DFT results

CaBe₂P₂ (space group P3̄m1) | DFT-r2SCAN | net moment 0.00 μB/atom
CsPt₂P₂ (space group I4/mmm) | DFT-r2SCAN | net moment 0.00 μB/atom
ordered GeI₀.₅Cl₃.₅ (space group R3) | rev-vdW-DF2 | net moment 0.00 μB/atom
LaIr₃Zn₂ (space group P6/mmm) | DFT-r2SCAN | net moment 0.00 μB/atom
Ti3ZnN (space group Cmcm) | DFT-r2SCAN | net moment 0.00 μB/atom
NbCrP (space group Pnma) | DFT-PBE | net moment 0.47 μB/atom
AgBi₂MgO₆ (space group R3) | DFT-r2SCAN (remark: the magnetic order is undecided) | net moment 0.08 μB/atom
YSCl (space group Pmmn) | r2SCAN+D4 | net moment 0.00 μB/atom
VO (space group Pmmn) | DFT-r2SCAN | net moment 0.00 μB/atom
Sr₂Hg₂U₃O₁₂ (space group P3̄m1) | DFT-r2SCAN | net moment 0.00 μB/atom
AlB2-type ScB₂ | DFT-r2SCAN | net moment 0.00 μB/atom
Ba₂PbWO₆ (space group R3̄) | DFT-r2SCAN | net moment 0.00 μB/atom
Pt3In7 (space group Im-3m) | DFT-r2SCAN | net moment 0.00 μB/atom
TlAuBr₄ (space group I4/mcm) | r2SCAN+rVV10 | net moment 0.00 μB/atom
AgGaS₂ (space group C222) | DFT-r2SCAN | net moment 0.00 μB/atom
Ba₄Pd₃Si₅ (space group Pmm2) | DFT-r2SCAN | net moment 0.03 μB/atom
AuSiAs (space group R3m) | DFT-r2SCAN | net moment 0.00 μB/atom
BaSrNCl (space group P2₁/m) | DFT-PBEsol | net moment 0.00 μB/atom
Fr₃BiBr₆ (space group P4₂/m) | r2SCAN+rVV10 | net moment 0.00 μB/atom
B2 PdCu | DFT-r2SCAN | net moment 0.00 μB/atom
NaMnBi (space group Cmcm) | r2SCAN+rVV10 | net moment 0.00 μB/atom
LiSn (space group Pm-3m) | DFT-PBEsol | net moment 0.00 μB/atom
LaGeSi (space group P-6m2) | DFT (LDA) | net moment 0.00 μB/atom
Nb2InC MAX phase (space group P63/mmc) | r2SCAN+rVV10 | net moment 0.00 μB/atom
Sm₂O₂S (space group P3̄m1) | DFT-r2SCAN (remark: 4f moments left out) | net moment 0.00 μB/atom
ScHS (space group P6̄m2) | r2SCAN+D4 | net moment 0.00 μB/atom
WPdP₈ (space group P1̄) | DFT-r2SCAN | net moment 0.00 μB/atom
Cs₂TlBiH₂ (space group Imm2) | DFT-r2SCAN | net moment 0.00 μB/atom
Heusler AgAuZn₂ | DFT-r2SCAN | net moment 0.00 μB/atom
InBN₂ (space group R3̄m) | DFT-HSE06 | net moment 0.00 μB/atom
Zr3Tc2Ge3 (space group Cmcm) | DFT-r2SCAN | net moment 0.00 μB/atom
K₂BaAu₃Sb₃ (space group P6₃/mcm) | r2SCAN+rVV10 | net moment 0.00 μB/atom